Calculated properties

Q: What does rev-vdW-DF2 give for solid Zr(hmds)2Cl2 (molecular crystal, space group P212121, 4 formula units per primitive cell, hypothetical packing copied from the Ti analogue) (remark: this method missed its lab check on differences between like compounds; the real compound may be bridged, and far less volatile; this functional's sublimation energies depend on the pseudopotentials)?
A: The static sublimation energy without vibrational contributions is 119.9 kJ/mol, the enthalpy of sublimation at 298 K, estimated as the static sublimation energy minus 2RT is 114.9 kJ/mol, the negative of the intermolecular contribution to the lattice energy (−U_inter) is 125.9 kJ/mol and the ΔE_intra (crystal conformation → relaxed gas-phase conformation) is -6.0 kJ/mol.

Q: What does r2SCAN+rVV10 give for an F atom (bonded to Mo, and to Zn of the surface) of intact adsorbed MoF6 on bare a-InGaZnO4 surface (areal coverage of 0.86 per square nanometer) (remark: one small patch, and a learned potential made the glass; partly dissociated, with a bond stretched by over 18%; a bond of the surface opens)?
A: The length of the F–Mo bond is 1.97 Å, the adsorbate–substrate bond distance d(F–Zn) is 2.18 Å and the vertical distance above the highest heavy atom of the adsorbate-free surface is 0.5 Å.